Compound	Space group	Theory	Bulk modulus [GPa]
platinum thorium nitride (PtTh2N2)	P-3m1	r²SCAN+D4	131